First-principles data

When the strontium iridium germanide Sr2Ir2Ge in C2/c, No. 15 is calculated with r²SCAN, the volume is 22.9 Å³ per atom.

We ran r²SCAN on Sr2Cu4ZnGa3 in P-4m2 and found that its interband ε2 (3 eV) is 5.8 and its interband ε2 (5 eV) is 5.1.

We ran r²SCAN on the Ca-Ag-Ga compound Ca2AgGa12 in P4/nbm, No. 125 and found that its states at the Fermi level per eV per atom of its element (Ca 3d) is 0.22, its states at the Fermi level per eV per atom of its element (Ag 4d) is 0.050, its states at the Fermi level per eV per atom of its element (Ga 4s) is 0.048 and its states at the Fermi level per eV per atom of its element (Ga 4p) is 0.18.

We ran r2SCAN+rVV10 on the manganese zirconium chloride MnZr6Cl15 in Im-3m, No. 229 and found that its site moments (Mn) is -0.23 μB.